Calculations on a Bi-for-Te substitution (next to 1 Cd and 3 Zn) in Cd2S3TeZn2 in No. 156 (substitution level 1/6) with r2SCAN yield a substitution energy of 1.94 eV.